DFT results

compound, theory, remark, thermochemical threshold at 0 K [eV]
the gas-phase dissociative electron attachment e⁻ + SiEt2Cl2 → SiEt2Cl⁻ + Cl, PBE0-D3(BJ)//ωB97X-D3(BJ), not checked against measurements, 3.40
gas-phase negative ion formation via e⁻ + HfHCl3 → HfHCl2 + Cl⁻, r²SCAN-D4//ωB97X-D3(BJ), not checked against measurements, 1.85
gas-phase negative ion formation via e⁻ + Ir(O)H → IrH + O⁻, PBE0-D3(BJ)//ωB97X-D3(BJ), not checked against measurements, 3.24
dissociative attachment of a free electron to an isolated NBr molecule producing N and Br⁻, ωB97M-V//ωB97X-D3(BJ), not checked against measurements, -1.12